First-principles data

InSn intermetallic (space group Cmme), (0 1 0) facet, d_slab = 6.9 Å | DFT (PBE) (remark: doubtful) | electronic density of states near the Fermi level (within about 0.2 eV) 0.434 states/eV per atom
Li2ZnGeO4(0 1 0) surface (space group C2/m), d_slab = 7.3 Å | rigid-ion Morse (force field) | surface energy per unit area 1.8 J/m^2
HgZnSeTe(11-20) surface (space group P3m1), d_slab = 8.5 Å | HSE06 hybrid DFT | calculated band gap E_g 1.9 eV
ordered In0.125Ga0.875Se (space group P-42m) | AM05 (remark: doubtful: it includes the strain energy of another functional's geometry) | E_form -0.4 eV atom⁻¹
copper iron selenide CuFeSe2 (space group P3m1), (11-20) facet, d_slab = 3.9 Å | DFT (PBE) | electron work function 5.1 eV
GaAl5Sb6 (space group Cm), Te substituting for Sb (site 2 of 6), 16.7% Te | DFT (PBEsol) | length of lattice vector a 18.59 Å | lattice constant b 4.440 Å | unit cell dimension c 8.872 Å | mean dopant–neighbour distance over the 4 closest atoms 2.734 Å | ΔV_atom/V_atom 1.201 %
titanium silicide TiSi (space group Cmmm), (0 1 0) facet, d_slab = 18.8 Å | WC | electronic density of states near the Fermi level (within about 0.2 eV) 0.671 states/eV per atom
titanium tin sulfide TiSnS4 (space group C2/m), two-dimensional crystal, 2L | r2SCAN meta-GGA | ionisation energy 6.7 eV